DFT results

1. BeBPSO8 (P2): DFT-r2SCAN volumetric mass density 2.66 g/cm3, E_coh 5.43 eV atom⁻¹
2. AlTiTaN4 (P4122): DFT-r2SCAN average volume per atom 10.9 Å³/atom
3. tetragonal CuRuZn2 (I4/mmm, no. 139): DFT-r2SCAN bulk modulus B 171 GPa
4. monoclinic Ca2GeP4Pt (P2, no. 3): the learned potential PET-MAD, at its own relaxed structure and not DFT's volume V after geometry optimisation with a machine-learned force field 19.92 Å³/atom, E_f (MLIP energies, MLIP-relaxed geometries) -0.653 eV atom⁻¹, energy relative to competing phases from a machine-learning potential at its own optimized geometries 300 meV per atom